Computed values

When Ba₂O₂H₂ICl in P3m1, #156 is calculated with r2SCAN, the ΔEf is -2.2 eV atom⁻¹.
When C₁₆H₁₂CoN₈ in P-1, #2 is calculated with r2SCAN+rVV10, the elastic constant C45 is 4.0 GPa, the elastic constant C46 is 8.5 GPa and the elastic constant C56 is 5.6 GPa.